First-principles data

The (110) surface of Mg2CdN2 (I4/mmm) (6.6 Å film) was studied in r²SCAN, where its ionization energy equals 4.3 eV.

A neutral copper vacancy (VCu) (site 1 of 5) in hexagonal NiCu₁₅ (P6̄m2) (48-atom host supercell) was studied in r²SCAN, where its density of states within about 0.4 eV of the Fermi level equals 0.356 states/eV per atom.